DFT results

[spin-polarised G0W0 from HSE06] La2NiGaO6 [P2_1/c, No. 14], start: HSE06: height of the lowest empty d state above the conduction band bottom from one-shot GW on top of HSE06 = 0.00 eV